First-principles data

Calculations on Cd<sub>3</sub>ZnS<sub>3</sub>Se [R3m, No. 160] with HSEsol yield a calculated min. direct gap of 2.065 eV. With PBEsol, we obtain for intermetallic MnCoNi<sub>2</sub> [Pmmm, No. 47] (+1.5% [010] uniaxial strain) a density of states N(E) averaged over approximately E<sub>F</sub> ± 0.2 eV of 1.062 states/eV per atom, a mean Fermi velocity ⟨v<sub>F</sub>⟩ of 2.446 10⁵ m/s, a spin polarisation near the Fermi level of -7.55 % and a maximum local spin moment of 2.894 μ_B. Calculations on intermetallic Mo<sub>2</sub>IrCo [P3m1, No. 156] with PBEsol yield a density of states N(E) averaged over approximately E<sub>F</sub> ± 0.2 eV of 0.964 states/eV per atom, a mean Fermi velocity ⟨v<sub>F</sub>⟩ of 3.518 10⁵ m/s, a spin polarisation near the Fermi level of -19.52 % and a maximum local spin moment of 0.717 μ_B. Calculations on ordered Hf<sub>0.25</sub>Zr<sub>0.75</sub>O<sub>2</sub> [Cmmm, No. 65] with HSE06@PBE yield a calculated electronic band gap of 5.39 eV.